Computed values

We ran r2SCAN on a (01-15)-oriented surface of TlSc4Se3 (R-3m) and found that its work function is 3.18 eV.
We ran r2SCAN on Zr4FeCo (I422) and found that its average energy of a set of vacancies is 2.44 eV.
When a (1 5 0)-oriented surface of Ca2InN (Cmcm) is calculated with r2SCAN, the work function is 2.95 eV.
When Ba3LaO4 (R-3m) is calculated with r2SCAN, the calculated band gap is 0.00 eV.
When LaScSb (I4/mmm) is calculated with PBEsol (remark: the magnetic order is undecided), the maximum atomic magnetic moment μ_max is 0.25 Bohr magnetons, the magnetization is 0.06 T, the magnitude of the spin polarization at the Fermi level is 17 % and the min(E_non-FM) − EFM is 0.0 meV per magnetic atom.
When a dilute F solute in Hf2AlN MAX phase is calculated with PBEsol, the solution energy of F on the N site is -1.36 eV, the heat of solution of fluorine on the nitrogen sublattice at the solubility limit is 3.24 eV and the change in supercell volume on replacing one nitrogen atom with fluorine is 1.9 Å³.
We ran r2SCAN on Li4Zr3S8 (P4132) and found that its cell volume per atom is 19.3 Å³/atom.
We ran RPBE on a (1 1 2)-oriented surface of MnFePd6 (P4/mmm) and found that its DFT-RPBE adsorption energy E_ads of H is -0.37 eV.